First-principles data

1. monoclinic ordered Hf0.5Zr0.5S1.25Te0.75 (Pm, #6), 2D form, thickness of 2 layers: SCAN+rVV10 calculated band gap 0.00 eV
2. monoclinic V-Pd compound V5Pd7 (110) (C2/m, #12), 10.3 Å thick film: HSE06 calculated band gap 0.00 eV
3. orthorhombic Ta-W-Mo compound TaWMo2 (010) (Imm2, #44), 9.0 Å thick film: HISS calculated band gap 0.00 eV
4. tetragonal Ca-Sc-Zn compound CaSc4Zn5 (110) (P4/mmm, #123), 9.5 Å thick film: r2SCAN calculated band gap 0.00 eV
5. trigonal Mg-Hf-Pt compound Mg2HfPt3 (10-10) (P-3m1, #164), 7.9 Å thick film: HSE06 calculated band gap 0.00 eV
6. tetragonal Y-Pt-Au compound Y5PtAu4 (101) (P4/mmm, #123), 6.9 Å thick film: HSE06 calculated band gap 0.00 eV
7. PdAg5 (Cmmm), (100) surface, 4.0 Å film: HSE06 calculated band gap 0.00 eV
8. rhombohedral Ta-W compound TaW (R3, #146): HSE06 calculated band gap 0.00 eV